Simulation summary

the reaction 2 MoOF4(g) + 3/2 N2H4(g) → Mo(s) + MoO2F2(g) + 3/2 N2(g) + 6 HF(g) was studied in rev-vdW-DF2 (remark: this method missed its lab check, putting depositions too far uphill), where its ΔE$_{rxn}$ (electronic) equals 1.76 eV, its ΔG$_{rxn}$ (200 °C, each gas at 1 bar) equals -1.91 eV, its ΔG$_{rxn}$ (300 °C, each gas at 1 bar) equals -2.59 eV and its ΔG$_{rxn}$ (400 °C, each gas at 1 bar) equals -3.29 eV.
the reaction Ru(acac)3(g) + 3 chd(g) → Ru(s) + 9/2 cyclo[CH2CH2CH2CH2CHCH](g) + 6 CO(g) (acac: acetylacetonate, chd: 1,3-cyclohexadiene) was studied in r²SCAN+rVV10//rev-vdW-DF2 (remark: this method missed its lab check, putting depositions too far uphill), where its ΔE$_{rxn}$ (electronic) equals 3.92 eV, its ΔG$_{rxn}$ (200 °C, each gas at 1 bar) equals -0.99 eV, its ΔG$_{rxn}$ (300 °C, each gas at 1 bar) equals -1.94 eV and its ΔG$_{rxn}$ (400 °C, each gas at 1 bar) equals -2.86 eV.